Computed values

| formula | symmetry | theory | remark | result |
|---|---|---|---|---|
| cesium bismuth tungsten oxide CsBiW$_2$O$_8$ | #147 | HSE06 | - | calculated minimum direct energy gap 5.26 eV |
| rubidium strontium osmium oxide RbSrOsO$_4$ | #129 | r2SCAN | - | net magnetic moment μ 0.00 μ_B/atom |
| Cs2RbHgF5 | Pmm2 | r2SCAN, harmonic | - | lowest zone-center optical phonon frequency from r2SCAN (imaginary modes shown as negative) 38 1/cm; frequency of the top phonon branch at Γ at the r2SCAN level, ignoring LO-TO splitting 376 1/cm; min. cell-doubling phonon freq. (r2SCAN, imaginary as negative) -16 1/cm; largest-magnitude imaginary frequency in the r2SCAN phonon spectrum (shown as negative, 0 if none) -16 1/cm; phonon cutoff frequency from r2SCAN 443 1/cm |
| Eu-Pb compound EuPb$_3$ | #221 | r2SCAN+rVV10 | - | net magnetic moment μ 0.00 μ_B/atom |
| beryllium titanium nitride Be$_3$Ti$_3$N$_5$ | #160 | r2SCAN | - | formation energy from the elements -1.54 eV atom⁻¹ |
| GaAsTe | Pmc21 | rev-vdW-DF2 | - | net magnetic moment μ 0.00 μ_B/atom |
| orthorhombic BiSbSe$_3$ | - | r2SCAN+rVV10 | - | mean atomic volume 28.0 Å3/atom |
| potassium scandium oxide KScO$_2$ | #33 | HSE06 | - | calculated minimum direct energy gap 5.15 eV |
| RhIrO4 | I41md | r2SCAN | the magnetic order is undecided | max. atomic moment 0.09 μ_B; saturation magnetization 0.05 T; absolute DOS spin polarization at E$_F$ 8 %; lowest energy among non-FM spin configurations, referenced to FM 1.2 meV per magnetic atom |
| LuCo2InO6 | Pmc21 | r2SCAN | - | net magnetic moment μ 0.00 μ_B/atom |
| sodium iron fluoride Na$_2$FeF$_4$ | #55 | r2SCAN+U | - | formation energy from the elements -2.80 eV atom⁻¹ |
| Mg-Au-Zn-Pb compound Mg$_2$Au$_4$ZnPb | #194 | r2SCAN | - | modulus of rigidity (G) 15 GPa; Young modulus 41 GPa |